Computed values

Au4 Pd4 Zr1 in I4/mmm, #139 by PET-OMat-S (machine-learned potential) => heat of formation -0.4 eV per atom